With r2SCAN+rVV10, we obtain for a free-standing (101) film of 6 cation layers cut from tetragonal (P42/nmc) HfO2 (indexed on a 3.6 × 3.6 × 5.2 Å cell, bare, doped with 2 Al for Hf and 1 O vacancy per 45 Å² cell, dopants in the second cation layer) (remark: not checked against measurements; the doped film is only metastable) an energy of solution with corundum consumed and monoclinic HfO₂ released of 0.646 eV per Al and a doping-induced change in the vacuum level difference (dopant-side surface minus opposite surface) of -0.84 eV.